DFT results

With r²SCAN+U shifted to the HSE06 gap, we obtain for Bi2 Ni1 O6 Y1 (R3) a theoretical excess of the optical onset over the energy gap of 0.12 eV, a direct absorption onset at α = 10 μm⁻¹ of 1.26 eV, an α at 589 nm (direct transitions only) of 8.5 per μm and an ideal solar cell efficiency for a 0.5 μm thick absorber with direct absorption only of 23.2 %.
Calculations on Ca2Pt3Ga4Ge (P-4m2) with DFT-r2SCAN yield a Bader volume averaged over Ca sites of 13.8 Å³, a Bader volume averaged over Pt sites of 26.8 Å³, a Bader volume averaged over Ga sites of 15.4 Å³ and a Bader volume averaged over Ge sites of 20.4 Å³.
With DFT-r2SCAN, we obtain for Ni1 P1 Sr1 (P6_3/mmc) a strontium 4d density of states at the Fermi energy per eV per strontium atom of 0.25, a nickel 3d density of states at the Fermi energy per eV per nickel atom of 1.12 and a phosphorus 3p density of states at the Fermi energy per eV per phosphorus atom of 0.56.
Calculations on Mg2 Pd3 Zn6 (P-1) with DFT-r2SCAN yield a mean Bader charge on magnesium atoms of 1.57 e, a mean Bader charge on palladium atoms of -1.01 e and a mean Bader charge on zinc atoms of -0.02 e.
With DFT-r2SCAN, we obtain for Al1 Co2 Mn1 (P4/mmm) a bulk modulus B of 196 GPa.
With DFT-r2SCAN, we obtain for B2 In1 Ir5 Mg2 (P4/mbm) an iridium 5d density of states at the Fermi energy per eV per iridium atom of 0.29, an indium 5s density of states at the Fermi energy per eV per indium atom of 0.014, an indium 5p density of states at the Fermi energy per eV per indium atom of 0.20 and a boron 2p density of states at the Fermi energy per eV per boron atom of 0.16.
With DFT-HSE06, we obtain for RuBiAs (P21/c) a theoretical energy gap including spin-orbit interaction of 0.00 eV.
Calculations on As3 Ca2 Cu1 Pt4 (P-4m2) with DFT-r2SCAN yield a magnitude of e²qQ/h at the Cu site of 6.81 MHz and a position of the highest-frequency peak in the copper NQR spectrum of 3.40 MHz.